Calculated properties

Task: estimate the r2SCAN result for the neutral point defect Va_Os in OsRb2O2F4 (space group C2/m) (36-atom simulation cell) (remark: doubtful: the moment doesn't fit the electron count, so bands are partly filled on this k-mesh).
Answer: total magnetic moment per cell 1.157 μB and largest atomic spin magnetic moment 0.338 μB

Q: What does PET-OMat-S (machine-learned potential) give for Zn8Ir4Ca (space group I4/mmm)?
A: The bulk modulus K is 120 GPa.

Q: What does HSE06 give for the (010) Zn2HgSSe2 surface (space group Cm) (d_slab = 4.0 Å)?
A: The VBM depth below vacuum is 6.33 eV.

Task: estimate the optPBE-vdW result for P substituting for C in rock-salt ThC (space group Fm-3m) (1 in 16).
Answer: substitution energy -1.77 eV

Task: estimate the r2SCAN result for a neutral F vacancy (6-fold site) in Fr3LuF6 (space group I4/m) (30-atom cell, from the pure elements) (remark: doubtful).
Answer: E_form 6.64 eV

Q: What does r2SCAN give for the (11-20) surface of MoRu2Co (space group P-6m2) (5.4 Å film)?
A: The surface energy per unit area is 2.66 J m⁻².

Task: estimate the v2-sregTM result for a (10-10)-oriented film of InRuSc (thickness t ≈ 11 Å (ordered-cell indices)).
Answer: density of states within about 0.2 eV of the Fermi energy 0.714 states/eV per atom

Q: What does r²SCAN+D3(BJ)-ATM give for Zn2Si2PAs3 (space group C2)?
A: The calculated largest energy gap near the Fermi level is 1.404 eV and the calculated highest occupied to lowest unoccupied eigenvalue gap is 1.404 eV.

Q: What does PBEsol give for the (100) Al2In3AsSb4 surface (space group C2) (d_slab = 19.8 Å)?
A: The electron affinity is 4.06 eV.

Q: What does LDA give for the point defect Sn_Al in AlCu3Ni4 (space group Pmm2) (site fraction 1/4) (remark: doubtful: it includes the strain energy of another functional's geometry)?
A: The substitution energy is 1.72 eV.

Q: What does r2SCAN give for the (100) MnB surface (space group Cmcm) (d_slab = 7.3 Å)?
A: The surface energy per unit area is 3.31 J m⁻².

Task: estimate the r2SCAN result for the neutral point defect Ag_Hf in ZnAgHf (space group P-62m) (27-atom simulation cell).
Answer: average outward displacement of the defect's nearest neighbors -0.009 Å and maximum host-atom displacement 0.043 Å

Task: estimate the PBEsol result for the (110) NiRh2Ge surface (space group Fm-3m) (d_slab = 8.3 Å).
Answer: density of states within about 0.2 eV of the Fermi energy 1.177 states/eV per atom, DOS spin polarization near EF -42.56 % and largest atomic spin magnetic moment 0.674 μB

Task: estimate the HSE06 result for Ag substituting for Al in AlB2 (space group P6/mmm) (1 in 24).
Answer: density of states within about 0.4 eV of the Fermi energy 0.111 states/eV per atom

Q: What does MACE-MPA-0 (machine-learned potential) give for Ga2In3Te5 (space group C2/m) (remark: without LO-TO splitting)?
A: The ω_max(Γ) is 109 cm-1.

Q: What does r2SCAN give for the neutral point defect P_In (4-fold site) in Al2In2N3P (space group P3m1) (32-atom simulation cell)?
A: The density of states within about 0.4 eV of the Fermi energy is 0.065 states/eV per atom.

Task: estimate the PBEsol+DMFT result for the (11-20) Al3CuNi3 surface (space group R3m) (d_slab = 5.3 Å).
Answer: largest local d moment surviving at long times in the paramagnet 0.622 μB, largest instantaneous d-shell magnetic moment 1.030 μB and quasiparticle mass renormalisation 2.103

Q: What does LDA give for the (10-11) Ni2Se3 surface (space group R-3c) (d_slab = 10.0 Å)?
A: The vacuum work function is 5.51 eV.

Q: What does PBEsol+DMFT give for Hf4Nb2C3N3 (space group P2/m)?
A: The largest local d moment surviving at long times in the paramagnet is 0.088 μB and the largest instantaneous d-shell magnetic moment is 1.649 μB.

Q: What does MACE-MPA-0 (machine-learned potential) give for Al3CuLiNiZr3 (space group P-62c)?
A: The bulk modulus K is 110 GPa.

Task: estimate the PBEsol result for the (100) surface of Pd5Te (space group Cmmm) (8.1 Å film).
Answer: vacuum work function 4.91 eV

Task: estimate the PBEsol result for Mo8TaTi3 (space group Immm).
Answer: density of states within about 0.4 eV of the Fermi energy 0.748 states/eV per atom, Hill-averaged shear modulus GH 99.35 GPa, Hill Young's modulus EH 259.4 GPa, Poisson's ratio (Voigt–Reuss–Hill average) 0.305, polycrystalline longitudinal elastic wave velocity vl 6.029 km/s and transverse elastic wave velocity in the polycrystal 3.191 km/s

Task: estimate the r²SCAN+D3(BJ) result for NbBSe (space group R-3m).
Answer: lattice parameter a 3.239 Å and unit-cell parameter c 29.62 Å

Q: What does PBEsol give for WY2O6 (space group P4_2/mnm)?
A: The calculated largest energy gap near the Fermi level is 2.666 eV and the calculated highest occupied to lowest unoccupied eigenvalue gap is 2.666 eV.